ωB97M-V//PBE0-D3(BJ) run on the gas-phase reaction ZnCl(Me-amd) → Zn(Me-amd) + Cl, Me-amd: N,N'-dimethylacetamidinato finished: bond strength as the dissociation enthalpy at T = 298 K = 457.5 kJ mol⁻¹, ΔG_rxn at 298 K and 1 bar = 417 kJ mol⁻¹, ΔG_rxn at 500 K and 1 bar = 389 kJ mol⁻¹, ΔG_rxn at 700 K and 1 bar = 360 kJ mol⁻¹
ωB97M-V//PBE0-D3(BJ) run on gas-phase reaction GaMe(NH2)2 → Ga(NH2)2 + Me (remark: not checked against measurements; a structure keeps a stray imaginary mode) finished: bond strength as the dissociation enthalpy at T = 298 K = 329.9 kJ mol⁻¹, ΔG_rxn at 298 K and 1 bar = 290 kJ mol⁻¹, ΔG_rxn at 500 K and 1 bar = 261 kJ mol⁻¹, ΔG_rxn at 700 K and 1 bar = 231 kJ mol⁻¹
PBE0-D3(BJ) run on gas-phase reaction AlCl3(PH3) → AlCl3 + PH3 (remark: this method missed its lab check) finished: bond strength as the dissociation enthalpy at T = 298 K = 85.6 kJ mol⁻¹, entropy of reaction, ΔS_rxn (T = 298 K, P = 1 bar) = 137 J/(mol K)
ωB97M(2)//PBE0-D3(BJ) run on gas-phase reaction SnCpCl3 → SnCl3 + Cp (remark: not checked against measurements) finished: bond strength as the dissociation enthalpy at T = 298 K = 230.1 kJ mol⁻¹
ωB97M-V//PBE0-D3(BJ) run on gas-phase reaction La(iBu)Cl2 → LaCl2 + iBu (remark: not checked against measurements) finished: bond strength as the dissociation enthalpy at T = 298 K = 288.1 kJ mol⁻¹, ΔG_rxn at 298 K and 1 bar = 235 kJ mol⁻¹, ΔG_rxn at 500 K and 1 bar = 195 kJ mol⁻¹, ΔG_rxn at 700 K and 1 bar = 156 kJ mol⁻¹
PBE0-D3(BJ) run on gas-phase reaction GeCp2 → GeCp + Cp (remark: not checked against measurements) finished: bond strength as the dissociation enthalpy at T = 298 K = 271.4 kJ mol⁻¹, entropy of reaction, ΔS_rxn (T = 298 K, P = 1 bar) = 186 J/(mol K)
CCSD(T)//PBE0-D3(BJ) run on gas-phase reaction Pd(Me-amd)2 → Pd(Me-amd) + Me-amd, Me-amd: N,N'-dimethylacetamidinato (remark: not checked against measurements; the program warned about an electronic state) finished: bond strength as the dissociation enthalpy at T = 298 K = 373.5 kJ mol⁻¹
ωB97M-V//PBE0-D3(BJ) run on gas-phase reaction Cr(CO)5(CNMe) → Cr(CO)5 + CNMe, CNMe: methyl isocyanide (remark: this method missed its lab check) finished: bond strength as the dissociation enthalpy at T = 298 K = 175.6 kJ mol⁻¹, ΔG_rxn at 298 K and 1 bar = 128 kJ mol⁻¹, ΔG_rxn at 500 K and 1 bar = 93 kJ mol⁻¹, ΔG_rxn at 700 K and 1 bar = 58 kJ mol⁻¹
ωB97M-V//PBE0-D3(BJ) run on gas-phase reaction Ti(iBu)(NMe2)3 → Ti(NMe2)3 + iBu finished: bond strength as the dissociation enthalpy at T = 298 K = 251.6 kJ mol⁻¹, ΔG_rxn at 298 K and 1 bar = 192 kJ mol⁻¹, ΔG_rxn at 500 K and 1 bar = 150 kJ mol⁻¹, ΔG_rxn at 700 K and 1 bar = 108 kJ mol⁻¹
CCSD(T)//PBE0-D3(BJ) run on the gas-phase reaction WOCl4(NH3) → WOCl4 + NH3 finished: bond strength as the dissociation enthalpy at T = 298 K = 95.6 kJ mol⁻¹
ωB97M(2)//PBE0-D3(BJ) run on gas-phase reaction ReMe(CO)5 → Re(CO)5 + Me finished: bond strength as the dissociation enthalpy at T = 298 K = 248.4 kJ mol⁻¹
r2SCAN-D4//PBE0-D3(BJ) run on gas-phase reaction PH3 → PH2 + H finished: bond strength as the dissociation enthalpy at T = 298 K = 332.3 kJ mol⁻¹
CCSD(T)//PBE0-D3(BJ) run on gas-phase reaction Ga(NHtBu)3 → Ga(NHtBu)2 + NHtBu (remark: not checked against measurements) finished: bond strength as the dissociation enthalpy at T = 298 K = 351.0 kJ mol⁻¹
ωB97M-V//PBE0-D3(BJ) run on gas-phase reaction ZnHF → ZnF + H finished: bond strength as the dissociation enthalpy at T = 298 K = 343.5 kJ mol⁻¹, ΔG_rxn at 298 K and 1 bar = 309 kJ mol⁻¹, ΔG_rxn at 500 K and 1 bar = 286 kJ mol⁻¹, ΔG_rxn at 700 K and 1 bar = 262 kJ mol⁻¹
CCSD(T)//PBE0-D3(BJ) run on gas-phase reaction WMe6 → WMe5 + Me finished: bond strength as the dissociation enthalpy at T = 298 K = 157.1 kJ mol⁻¹
ωB97M(2)//PBE0-D3(BJ) run on gas-phase reaction SnH3(hmds) → SnH3 + hmds, hmds: bis(trimethylsilyl)amido (remark: not checked against measurements) finished: bond strength as the dissociation enthalpy at T = 298 K = 344.2 kJ mol⁻¹
ωB97M(2)//PBE0-D3(BJ) run on the gas-phase reaction SnH3Br → SnH3 + Br finished: bond strength as the dissociation enthalpy at T = 298 K = 335.1 kJ mol⁻¹
r2SCAN-D4//PBE0-D3(BJ) run on gas-phase reaction Sn(iPr)(NMe2)3 → Sn(NMe2)3 + iPr finished: bond strength as the dissociation enthalpy at T = 298 K = 174.9 kJ mol⁻¹
r2SCAN-D4//PBE0-D3(BJ) run on gas-phase reaction SiHMe3 → SiHMe2 + Me finished: bond strength as the dissociation enthalpy at T = 298 K = 352.7 kJ mol⁻¹
PBE0-D3(BJ) run on the gas-phase reaction ZnMe(CH2tBu) → ZnMe + CH2tBu (remark: the same calculation in ωB97M-V missed its lab check) finished: bond strength as the dissociation enthalpy at T = 298 K = 279.7 kJ mol⁻¹, entropy of reaction, ΔS_rxn (T = 298 K, P = 1 bar) = 169 J/(mol K)
r2SCAN-D4//PBE0-D3(BJ) run on gas-phase reaction W(CO)5(PMe3) → W(CO)4(PMe3) + CO (remark: this method missed its lab check) finished: bond strength as the dissociation enthalpy at T = 298 K = 207.4 kJ mol⁻¹
ωB97M(2)//PBE0-D3(BJ) run on the gas-phase reaction SrCl2 → SrCl + Cl (remark: not checked against measurements) finished: bond strength as the dissociation enthalpy at T = 298 K = 462.6 kJ mol⁻¹
ωB97M(2)//PBE0-D3(BJ) run on the gas-phase reaction Ge(NMe2)2 → Ge(NMe2) + NMe2 (remark: not checked against measurements) finished: bond strength as the dissociation enthalpy at T = 298 K = 292.4 kJ mol⁻¹
PBE0-D3(BJ) run on gas-phase reaction Zn(OAc)2 → Zn(OAc) + OAc (remark: not checked against measurements) finished: bond strength as the dissociation enthalpy at T = 298 K = 410.9 kJ mol⁻¹, entropy of reaction, ΔS_rxn (T = 298 K, P = 1 bar) = 189 J/(mol K)